Simulation summary

## Ga4GeSb2Te (I-4)
r2SCAN results
ΔEf: -0.23 eV/atom

## Mg24Zn7BeTe32 (P-43m)
HSEsol results
ΔEf: -0.89 eV/atom

## erbium titanate pyrochlore
r2SCAN+rVV10 results
ΔEf: -3.74 eV/atom

## LiMg2Ga (Fm-3m)
r2SCAN results
ΔEf: -0.20 eV/atom

## Zn3Ni2Ti3 (P4/mmm)
r2SCAN results
ΔEf: -0.25 eV/atom

## MoCr7Ba24O48 (Cm)
r2SCAN results
ΔEf: -2.65 eV/atom

## C14 Co3Mo2Si
PBEsol results
ΔEf: -0.37 eV/atom

## potassium diselenide (K2Se2) (P-62m)
r2SCAN+rVV10 results
ΔEf: -1.11 eV/atom